Computed values

Calculations on Ti at the Σ7 (321)[-111] symmetric tilt grain boundary in bcc Mo (substituting for Mo 2.9 Å from the boundary plane, one solute atom per 0.93 nm²) with r2SCAN meta-GGA (remark: this method missed its lab check) yield a segregation energy from a substitutional site in bulk Mo (negative if bound) of 0.13 eV.